First-principles data

Au8Ir (I4/mmm), (110) surface, slab thickness = 12.2 Å
functional: DFT (LDA)
remark: doubtful: it includes the strain energy of another functional's geometry
surface energy: 1.7 J/m2

V2O3 (vanadium(III) oxide) (C2/m)
functional: DFT (r2SCAN)
density of states within about 0.2 eV of the Fermi level: 0.576 states/eV per atom

Ag2RhSr4 (C2/m), (110) surface, slab thickness = 13.2 Å
functional: hybrid DFT (HSE06)
calculated band gap: 0.0 eV

CrN2W (Cm), titanium-for-tungsten substitution (TiW), site fraction 1/8
functional: PBEsol+DMFT
largest lasting moment of a d shell in the paramagnet: 2.452 μB
largest instantaneous moment of a d shell: 2.832 μB

AuHfN (Pmmn), (100) surface, slab thickness = 9.2 Å
functional: MVS
density of states within about 0.2 eV of the Fermi level: 0.198 states/eV per atom

HgTe6Zn5 (R3), neutral missing tellurium atom (VTe) (site 1 of 4), 24-site supercell, all Δμ = 0 relative to the elemental phases
functional: DFT (PBEsol)
defect formation energy: 1.8 eV

Ba4Zn3CdO4S4 (Cm)
functional: BLYP
remark: doubtful: it includes the strain energy of another functional's geometry
energy of mixing from BaCdOS and BaZnOS in the P63mc structure: 1.015 meV/atom

AuCsTe2Zn (C2/m), mercury-for-zinc substitution (HgZn), site fraction 1/6
functional: DD-r2SCANH
calculated widest gap near the Fermi level: 2.279 eV
calculated gap between filled and empty levels: 2.279 eV

Hf3PTe3 (P21/m)
functional: HISS
density of states within about 0.4 eV of the Fermi level: 0.273 states/eV per atom

baddeleyite-type titania (P21/c)
functional: hybrid DFT (HSE06)
calculated widest gap near the Fermi level: 3.839 eV
calculated gap between filled and empty levels: 3.839 eV
experimental value: TiO2 (phase not stated): band gap = 3.2 eV

WMo4S4Se6, sheet
functional: MS1
remark: doubtful
electron affinity: 4.0 eV

Al4Ga2N3P3 (Cm), silicon-for-gallium substitution (SiGa) (4-fold site), site fraction 1/4
functional: DFT (LDA)
calculated widest gap near the Fermi level: 0.206 eV
calculated gap between filled and empty levels: 0.000 eV

GaMg2 (P31m), neutral magnesium-on-gallium antisite (MgGa) (site 2 of 2), 54-atom supercell
functional: hybrid DFT (HSE06)
remark: doubtful: the cells may differ in a second way, such as a distortion that only some of them made, so their differences needn't come from the stated change
density of states within about 0.4 eV of the Fermi level: 0.280 states/eV per atom

K3Ag3As2 (R-3m)
functional: PBEsol+D3(BJ)
calculated widest gap near the Fermi level: 1.067 eV
calculated gap between filled and empty levels: 1.067 eV

MoSSe (Pmma), neutral missing sulfur atom (VS), 24-atom supercell
functional: r2SCAN+D3(BJ)
mean outward shift of the defect site's first shell of neighbours: -0.025 Å
largest shift of a host atom: 0.070 Å

HfPt6Ga (P4/mmm), neutral Pt vacancy (next to 4 Ga and 8 Pt), 32-atom cell, from the pure elements
functional: r2SCAN+SOC
remark: doubtful: it includes the strain energy of another functional's geometry
defect formation energy: 1.3 eV

CaFeNiSi2 (I-4m2)
functional: DFT (r2SCAN)
lattice constant a: 3.884 Å
lattice constant c: 9.925 Å
density: 4.676 g/cm³
mean distance to the nearest neighbour: 2.424 Å
shortest distance between two atoms: 2.270 Å

VMn2Ga (Fm-3m), (110) surface, 4.1 Å film
functional: PET-OMat-S (machine-learned potential)
surface energy: 1.9 J/m2

AlCo2Cu3Ni6 (Immm)
functional: DFT (PBEsol)
energy of formation: -0.1 eV/atom

S3SnSr2 (C2/c), (001) surface, slab thickness = 7.9 Å
functional: SG4
ionization energy: 3.6 eV

rock-salt indium(III) arsenide (Fm-3m), (110) surface, slab thickness = 4.0 Å
functional: hybrid DFT (HSE06)
remark: doubtful: it includes the strain energy of another functional's geometry
surface energy: 0.4 J/m2
experimental value: InAs (F-43m): surface energy = 0.43 J/m² (single crystal, (110) face, indentation)

Mo2Ta (P4/mmm), (110) surface, slab thickness = 9.0 Å
functional: DFT (LDA)
remark: doubtful: it includes the strain energy of another functional's geometry
surface energy: 3.2 J/m2

AlGa3N3P (R3m)
functional: DFT (LDA)
shear modulus (Hill average): 86.98 GPa
Young's modulus (Hill average): 219.9 GPa
elastic constant C11: 293.9 GPa
elastic constant C12: 97.51 GPa

Cu3Pd8 (C2/m)
functional: PET-OMat-S (machine-learned potential)
bulk modulus: 158 GPa